Simulation summary

AM05 predicts that a neutral In interstitial in InAl2Sb3 (space group P3m1) (36-atom cell, from the pure elements) (remark: doubtful: it includes the strain energy of another functional's geometry) has an energy of formation of 1.8 eV. r2SCAN+rVV10 gives V_Cs^{0} in CsK3IBr3 (space group Pm-3m) (32-atom supercell, elemental reference states) (remark: doubtful: it includes the strain energy of another functional's geometry) an energy of formation of 5.5 eV.